Calculated properties

At the transition-state theory on r2SCAN+rVV10 level, Ni/Cu(111) (single adatom, 3% biaxial compression) (remark: not checked against measurements; functionals disagree on its spin; only a scale, as the barrier is under 3 kT) shows a hopping rate per path in the easiest direction at 25 °C of 5e+11 s⁻¹, a hopping rate per path in the easiest direction at 100 °C of 6.7e+11 s⁻¹, a hopping rate per path in the easiest direction at 250 °C of 9.3e+11 s⁻¹ and a hopping rate per path in the easiest direction at 400 °C of 1.1e+12 s⁻¹. According to transition-state theory on PBEsol with r2SCAN+rVV10's prefactor, Co/Pt(111) (single adatom, 1.5% biaxial compression) (remark: not checked against measurements) has a hopping rate per path in the easiest direction at 25 °C of 3.6e+08 s⁻¹, a hopping rate per path in the easiest direction at 100 °C of 2.1e+09 s⁻¹, a hopping rate per path in the easiest direction at 250 °C of 1.5e+10 s⁻¹ and a hopping rate per path in the easiest direction at 400 °C of 4.5e+10 s⁻¹. According to transition-state theory on r2SCAN+rVV10, a single hafnium adatom on a bare ZrN(100) surface (remark: this method missed its lab check on barriers; the program warned about an electronic state) has a hopping rate per path in the easiest direction at 25 °C of 8.5e-07 s⁻¹, a hopping rate per path in the easiest direction at 100 °C of 0.0040 s⁻¹, a hopping rate per path in the easiest direction at 250 °C of 60 s⁻¹ and a hopping rate per path in the easiest direction at 400 °C of 12000 s⁻¹. At the transition-state theory on RPBE with r2SCAN+rVV10's prefactor level, a single Rh atom adsorbed on Re(0001) (remark: the same calculation in r2SCAN+rVV10 missed its lab check on barriers) shows a hopping rate per path in the easiest direction at 25 °C of 4200 s⁻¹, a hopping rate per path in the easiest direction at 100 °C of 260000 s⁻¹, a hopping rate per path in the easiest direction at 250 °C of 2.9e+07 s⁻¹ and a hopping rate per path in the easiest direction at 400 °C of 3.9e+08 s⁻¹. According to transition-state theory on RPBE with rev-vdW-DF2's prefactor, a single Sb adatom on bare β-Mo2N(001) (remark: the same calculation in r2SCAN+rVV10 missed its lab check on barriers) has a hopping rate per path in the easiest direction at 25 °C of 7.1e-16 s⁻¹, a hopping rate per path in the easiest direction at 100 °C of 2.7e-10 s⁻¹, a hopping rate per path in the easiest direction at 250 °C of 0.00062 s⁻¹ and a hopping rate per path in the easiest direction at 400 °C of 2.1 s⁻¹. According to transition-state theory on r2SCAN+rVV10, a single Hf adatom on bare CoSi2(111), ending in a Si-Co-Si trilayer (remark: this method missed its lab check on barriers) has a hopping rate per path in the easiest direction at 25 °C of 7.7e-18 s⁻¹, a hopping rate per path in the easiest direction at 100 °C of 7.2e-12 s⁻¹, a hopping rate per path in the easiest direction at 250 °C of 4.5e-05 s⁻¹ and a hopping rate per path in the easiest direction at 400 °C of 0.27 s⁻¹. According to transition-state theory on r2SCAN+rVV10, a single Ni atom adsorbed on Mg(0001) (remark: this method missed its lab check on barriers; the adatom is metastable, as it's lower once it enters or rearranges the surface; only a scale, as the barrier is under 3 kT) has a hopping rate per path in the easiest direction at 100 °C of 2.2e+11 s⁻¹, a hopping rate per path in the easiest direction at 250 °C of 4.5e+11 s⁻¹ and a hopping rate per path in the easiest direction at 400 °C of 6.6e+11 s⁻¹. According to transition-state theory on r2SCAN+rVV10, a single zinc adatom on a bare AlN(101̄0) surface (remark: this method missed its lab check on barriers) has a hopping rate per path in the easiest direction at 25 °C of 100000 s⁻¹, a hopping rate per path in the easiest direction at 100 °C of 3.7e+06 s⁻¹, a hopping rate per path in the easiest direction at 250 °C of 2.2e+08 s⁻¹ and a hopping rate per path in the easiest direction at 400 °C of 2.1e+09 s⁻¹.